DFT results

Within r²SCAN+rVV10, the short-circuited Al/BaTiO3/Al heterostructure (tetragonal P4mm film, all layers (001)-oriented) (16 cation planes thick, ending in TiO2 below and BaO above, fcc Al strained to fit the film, started as one domain) (remark: not checked against measurements) is found to have a min. principal electrode strain for lattice matching to the film (tensile > 0) of -0.5 % and a major principal strain imposed on the electrode to fit the film (positive in tension) of -0.5 %.
Within r²SCAN+rVV10, the short-circuited Ir/PbZr0.5Ti0.5O3/Ir heterostructure (tetragonal P4mm film, all layers (001)-oriented) (17 cation planes thick, ending in PbO, ordered alloy, fcc Ir strained to fit the film, abrupt single-domain model) (remark: not checked against measurements) is found to have a min. principal electrode strain for lattice matching to the film (tensile > 0) of 3.7 % and a major principal strain imposed on the electrode to fit the film (positive in tension) of 3.7 %.